Simulation summary

According to RPBE//rev-vdW-DF2, the reaction CH3CH(CH3)OH* → CH3CH(CH2)OH* + H* on Mo(110) precovered with 5.3 Br per nm² (1.12 nm² cell) has a ΔEa,app (covered − clean), with gas-phase reference states of 0.63 eV.
At the rev-vdW-DF2 level, RuCl2(CO)3* + Zn* → RuCl(CO)3* + ZnCl* on Ru(0001) predosed to 15.7 Zn per nm² (slab cell with a surface area of 1.59 nm²) (remark: this method missed its lab check on clean surfaces' barriers; the clean surface's cell may differ in width; the clean surface's value is doubtful; it binds differently on the clean surface) shows a ΔEa,app (covered − clean), with gas-phase reference states of 3.30 eV.
According to RPBE//rev-vdW-DF2, the dissociation of adsorbed (CH3)2NNH2 into adsorbed CH3N(CH2)NH2 and H on CO-precovered Rh(111) (9.9 CO per nm²) (slab cell with a surface area of 1.01 nm²) (remark: the layer rearranges into a higher form than its reference, and a lower one may exist) has a ΔEa,app (covered − clean), with gas-phase reference states of 0.97 eV.
At the r2SCAN+rVV10//rev-vdW-DF2 level, the reaction IrCp(CO)2* + O* → IrCp(CO)* + CO2* on Ir(111) precovered with 5.0 O per nm² (slab cell with a surface area of 1.61 nm²) (remark: the same calculation in rev-vdW-DF2 missed its lab check on clean surfaces' barriers; the clean surface's cell may differ in width; the clean surface's value is doubtful; it binds differently on the clean surface) shows a ΔEa,app (covered − clean), with gas-phase reference states of 1.89 eV.